First-principles data

hexagonal SrHfCu10 in P6/mmm, neutral point defect V_Cu (site 3 of 3), 36-atom simulation cell, with respect to the elemental phases | PET-OMat-S+D3(BJ) (machine-learned potential) | formation energy 0.5 eV
tetragonal TiMoN in I-4m2, +0.8% biaxial strain in the (001) plane | GGA-PBE | lattice constant a 4.280 Å | lattice constant c 7.953 Å